Simulation summary

Compound & Symmetry & System & Functional & Remark & Result \\
\hline
monoclinic Pt-Ni compound Pt₂Ni₅ & C2/m & - & MEAM (force field) & - & volume 12.1 Å³/atom \\
monoclinic Cr-Ru compound CrRu₅ (010) surface & Cm & d_slab = 6.7 Å & r²SCAN & doubtful & largest spin moment on one atom 3.426 μB \\